Simulation summary

| formula | symmetry | case | theory | remark | cell volume per atom [Å3/atom] |
|---|---|---|---|---|---|
| C40 NbGe2 | - | - | SevenNet-l3i5 (machine-learned potential) | - | 17 |
| TaMo3 | Fm-3m | - | rev-vdW-DF2 | - | 16 |
| LaIn2BiTe4 | P2/m | (001) in-plane biaxial strain of +2.4% | HISS | - | 37 |
| RhGa2 | I4/mcm | - | HISS | doubtful | 17 |